Simulation summary

- Y6RhCu5 (Cmmm): DFT (r2SCAN) plasma frequency 4.21 eV, rms Fermi velocity 4.58 ×10⁵ m/s, resistivity times mean free path 13.7 ×10⁻¹⁶ Ω m², lowest plasma frequency 4.10 eV, highest plasma frequency 4.27 eV, resistivity times mean free path along best axis 13.3 ×10⁻¹⁶ Ω m²
- KNaCmNbO5 (P4/nmm): DFT (r2SCAN) field gradient Vzz (K) 1.88 ×10²¹ V/m², field gradient's asymmetry (K) 0.00, quadrupole coupling size (K) 2.74 MHz, highest NQR line (K) 1.37 MHz, field gradient Vzz (Na) 0.74 ×10²¹ V/m², field gradient's asymmetry (Na) 0.00
- Ni3Pt2Zn4 (C2/m): DFT (r2SCAN) volume 12.7 Å³/atom
- Ba3Pd4In4 (Immm): DFT (r2SCAN) bulk modulus 58 GPa
- Nb2NiP (P2_1/m): DFT (r2SCAN) electrons per atom (filled shells, Nb 4d) 4.3, band centre from the Fermi level (filled shells, Nb 4d) -2.63 eV, electrons per atom (filled shells, Ni 3d) 8.7, band centre from the Fermi level (filled shells, Ni 3d) -2.60 eV, electrons per atom (filled shells, P 3p) 3.6, band centre from the Fermi level (filled shells, P 3p) -5.14 eV
- Ba3InSi (C2/m): DFT (r2SCAN) mean Bader basin volume (Ba) 37.3 Å³, mean Bader basin volume (In) 56.3 Å³, mean Bader basin volume (Si) 34.6 Å³
- K2PbUCl8 (P2/m): hybrid DFT (HSE06) calculated band gap 2.83 eV
- Ca4MgAu5 (P4/mmm): DFT (r2SCAN) (remark: metallic, and in good metals electrons carry most of the heat) bulk over shear modulus 2.74, longitudinal sound speed 3.22 km/s, transverse sound speed 1.59 km/s, mean sound speed 1.79 km/s, Debye temperature 189 K, minimum lattice thermal conductivity 0.45 W/(m K)